crystal & space group & case & method & e²qQ/h for ⁶⁹Ga [MHz] & Voronoi spin population of the atom [electrons] \\
\hline
β-Ga2O3 & C2/m & Ge on Ga's site next to Zn on Ga's site, charge +1, spin 1/2, on the Ga site with 4 O at a mean 1.84 Å and the Ga site with 4 O at a mean 1.84 Å, about C1 symmetry, nucleus: Ga with 4 O at 1.81 to 1.91 Å, 1.91 Å from the atom with the most spin & r2SCAN on HSE06 geometries & 26.6 & -0.006 \\
gallium(III) nitride (GaN) & - & P_N-Fe_Ga associate, charge -1, spin 2, about Cs symmetry, nucleus: Ga with 4 N at 1.90 to 1.96 Å, 3.27 Å from the atom with the most spin, mean of 2 alike & DD-PBE0 on HSE06 geometries & -16.1 & 0.006 \\